Simulation summary

compound	symmetry	system	theory	remark	result	expt.
δ3-molybdenum mononitride	-	Al dopant on a Mo site (AlMo) (site 1 of 2), sublattice concentration 1/16	DFT-HSE06	doubtful: a reported test of magnetic order or of stability may not show what is said of it	substitution energy 0.24 eV	-
TaMo₇	P4/mmm, tetragonal	neutral Mo monovacancy (VMo) (site 3 of 4), 32-atom supercell	DFT-r2SCAN	-	mean outward shift of the defect site's first shell of neighbours -0.019 Å; largest shift of a host atom 0.037 Å	-
Sr₃GeO₅	I4/mcm, tetragonal	Si dopant on a Ge site (SiGe), sublattice concentration 1/4	TASK	-	computed widest gap near the Fermi level 4.837 eV; computed gap between filled and empty levels 4.837 eV	-
KBa₂BiO₅	Immm, orthorhombic	(010) surface, thickness t = 12.9 Å	HISS+SOC	doubtful: it includes the strain energy of another functional's geometry	surface energy 0.70 J/m²	-
Mn₂PtPd	Pmmm, orthorhombic	(110) surface, thickness t = 8.9 Å	PET-OMat-S (machine-learned potential)	not the ground state	surface energy 1.27 J/m²	-
MgCuP	P4/nmm	-	DFT-HSE06	-	energy of formation -0.52 eV per atom	-
21R-SiC	R3m	-	DFT-HSE06	-	lattice constant a 3.074 Å; lattice constant c 52.77 Å	a = 3.073, c = 52.78 Å (21R)
Zr₂O	P-3m1, trigonal	C dopant on an O site (CO), sublattice concentration 1/9	DFT-r2SCAN	-	substitution energy 3.32 eV	-
LuCuAl	P-62m, hexagonal	-	DFT-r2SCAN	-	volume 17.9 Å³ per atom	-
Ag₄TeO₅	I4/m, tetragonal	(001) surface, thickness t = 7.8 Å	DFT-HSE06	-	computed band gap 1.39 eV	-
Sc₃NiZn₂	P4/mmm, tetragonal	-	MACE-MPA-0 (machine-learned potential)	-	lowest optical phonon at the zone centre (negative if imaginary) 89.83 cm⁻¹	-
Ba₅AgZn₄	P4/mmm, tetragonal	(110) surface, thickness t = 8.5 Å	DFT-r2SCAN	-	surface energy 0.48 J/m²	-
Na₄AgI₅	R-3m, rhombohedral	-	r2SCAN-L	-	computed smallest direct gap 3.060 eV	-
Ti₂InN	R3m, rhombohedral	(11-20) surface, thickness t = 4.6 Å	r2SCAN+SOC	doubtful: it includes the strain energy of another functional's geometry	surface energy 1.85 J/m²	-
Pt₅TlP	P4/mmm, tetragonal	neutral Tl on the Pt site (TlPt) (11-fold site), 28-atom supercell	DFT-r2SCAN	-	density of states within about 0.4 eV of the Fermi level 0.319 states/eV per atom	-
PdNb2S6	C2/m	P substituting for S (site 1 of 3), 1 in 18	HSE06+D3(BJ)	-	substitution energy 1.88 eV	-
Y3Se2	R-3c	-	HSEsol	-	density of states within about 0.2 eV of the Fermi level 0.620 states/eV per atom	-
HfNbPt2Ge2	Pmn21	-	mBEEF	doubtful: it includes the strain energy of another functional's geometry	energy of formation -0.84 eV per atom	-
half-Heusler MgCuSb	-	neutral Sb interstitial (Sbᵢ), 24-atom cell, chemical potentials of the pure elements	DFT (LDA)	doubtful: it includes the strain energy of another functional's geometry	defect formation energy 4.09 eV	-
V₂Ni₃	Cmcm, orthorhombic	(001) surface, thickness t = 8.2 Å	v2-sregTM	doubtful	net moment 0.32 μB per atom	-
Fr2LiInCl6	Fm-3m	neutral Kr interstitial, 40-atom cell, from the pure elements	DFT-HSE06	doubtful: it includes the strain energy of another functional's geometry	defect formation energy 2.80 eV	-
CsHgFCl₂	P2₁/m, monoclinic	(010) surface, thickness t = 6.7 Å	sX-LDA	doubtful: it includes the strain energy of another functional's geometry	surface energy 0.22 J/m²	-
NaLi2TeF	P4/mmm	-	DFT (LDA)	-	shear modulus (Hill average) 28.64 GPa; Young's modulus (Hill average) 70.53 GPa; energy of mixing from Na3TeF and Li3TeF in the Pm-3m structure 43.80 meV/atom; Poisson's ratio (Hill average) 0.231; longitudinal speed of sound in a polycrystal 4.615 km/s; transverse speed of sound in a polycrystal 2.729 km/s	-
Mg3Pd3Ga2	Cmcm	(001) surface, 19.6 Å film	DFT-r2SCAN	-	work function 4.36 eV	-